Computed values

NaFeSe₂ (Fddd) / DFT-r2SCAN / shear modulus: 10 GPa / Young's modulus: 25 GPa
Ti₂OsO₆ (P2₁/c) / r²SCAN+U / shear modulus: 101 GPa / Young's modulus: 266 GPa
Sc3CoAs2 (Pnma) / DFT-r2SCAN / shear modulus: 61 GPa / Young's modulus: 153 GPa
cubic sodium tetraselenoantimonate / r²SCAN+rVV10 / shear modulus: 6 GPa / Young's modulus: 18 GPa
MoZn₃ (Pm3̄m) / DFT-r2SCAN / shear modulus: 89 GPa / Young's modulus: 224 GPa
ScV₆O₈ (I4̄2m) / DFT-r2SCAN / shear modulus: 86 GPa / Young's modulus: 220 GPa
Y₂Mg₃As₂P₂ (Pm) / r²SCAN+rVV10 / shear modulus: 41 GPa / Young's modulus: 102 GPa
strontium carbonate (P6₃/mmc) / DFT-r2SCAN / shear modulus: 12 GPa / Young's modulus: 33 GPa; vs lab value: SrCO3 (strontianite (aragonite type), Pnma): shear modulus = 32 GPa (single crystal, 298 K, aggregate from single-crystal stiffnesses, Brillouin spectroscopy)